First-principles data

crystal  symmetry  system  method  remark  result
Al4Hf3C6  R-3m  Sn substituting for Al (site 1 of 2), 25% Sn  r2SCAN  -  density of states N(E) averaged over approximately EF ± 0.4 eV 0.075 states/eV per atom
Ba2SnRuO6  P4/mmm  -  r2SCAN  -  density of states N(E) averaged over approximately EF ± 0.4 eV 0.198 states/eV per atom; spin polarisation of the electronic states near the Fermi level -67.52 %; largest atomic spin magnetic moment 1.430 Bohr magnetons
pyrite-type palladium diselenide  -  Rh_Pd, substituted fraction x = 1/8  WC  -  density of states N(E) averaged over approximately EF ± 0.4 eV 0.547 states/eV per atom
Hf2TiCN2  I4/mmm  C_N^0, periodic cell with 30 atoms  PBE  -  density of states N(E) averaged over approximately EF ± 0.4 eV 0.263 states/eV per atom
TiMoSi2  Pmn2_1  -  PBE  -  density of states N(E) averaged over approximately EF ± 0.4 eV 0.585 states/eV per atom
Li3Sb  Pm-3m  neutral Li vacancy (site 2 of 2), 32-atom cell  revTPSS  -  density of states N(E) averaged over approximately EF ± 0.4 eV 0.402 states/eV per atom
Co3PdSi4  R3  -  PBEsol  -  density of states N(E) averaged over approximately EF ± 0.4 eV 0.350 states/eV per atom
Ba2SrPt3Sb3  R32  Bi_Sb, substituted fraction x = 1/12  r2SCAN  -  density of states N(E) averaged over approximately EF ± 0.4 eV 0.518 states/eV per atom
TiMoS2Se2  P3m1  Cl_Se (site 1 of 4), substituted fraction x = 1/12  PBE+D3(BJ)  doubtful  density of states N(E) averaged over approximately EF ± 0.4 eV 0.337 states/eV per atom
gray tin (tin)  -  V_Sn^0, periodic cell with 32 atoms  PBE  -  density of states N(E) averaged over approximately EF ± 0.4 eV 0.322 states/eV per atom
Pt2GeSi  Pmma  neutral Ge-on-Pt antisite (next to 2 Ge and 4 Si), 32-atom cell  r2SCAN  -  density of states N(E) averaged over approximately EF ± 0.4 eV 0.292 states/eV per atom
Rh  Fm-3m  -  PBE  -  density of states N(E) averaged over approximately EF ± 0.4 eV 1.284 states/eV per atom
Pd4Se3S5  R3  -  PBEsol  -  density of states N(E) averaged over approximately EF ± 0.4 eV 0.549 states/eV per atom
TiMoS3Se  P3m1  Sb_S (site 3 of 3), substituted fraction x = 1/12  LDA  -  density of states N(E) averaged over approximately EF ± 0.4 eV 0.341 states/eV per atom
Mg3Cu5  C222  -  LDA  -  density of states N(E) averaged over approximately EF ± 0.4 eV 0.296 states/eV per atom
LiCd  R-3m  -  r2SCAN  -  density of states N(E) averaged over approximately EF ± 0.4 eV 0.330 states/eV per atom
tungsten mononitride(10-10) surface  P6_3mc  slab thickness = 5.1 Å  rev-vdW-DF2  doubtful  density of states N(E) averaged over approximately EF ± 0.4 eV 0.793 states/eV per atom
Cu3Au-type MnNi3  -  C_i^0, periodic cell with 32 atoms  PBEsol  doubtful  density of states N(E) averaged over approximately EF ± 0.4 eV 0.860 states/eV per atom; spin polarisation of the electronic states near the Fermi level 16.76 %
Ti4GeSi7  C2  -  LDA  -  density of states N(E) averaged over approximately EF ± 0.4 eV 0.340 states/eV per atom
GeSi3C3Sn  Pmm2  V_Sn^0, periodic cell with 32 atoms  PBE  -  density of states N(E) averaged over approximately EF ± 0.4 eV 0.152 states/eV per atom
WTiSi2  Pmm2  -  PBE  -  density of states N(E) averaged over approximately EF ± 0.4 eV 0.427 states/eV per atom
WC-type niobium mononitride  P-6m2  C_N, substituted fraction x = 1/18  PBEsol  doubtful  density of states N(E) averaged over approximately EF ± 0.4 eV 0.189 states/eV per atom
L21 TiRu2Al  -  -  vdW-DF-cx  doubtful  density of states N(E) averaged over approximately EF ± 0.4 eV 0.728 states/eV per atom
HfZr2CN2  P3m1  -  r2SCAN  -  density of states N(E) averaged over approximately EF ± 0.4 eV 0.273 states/eV per atom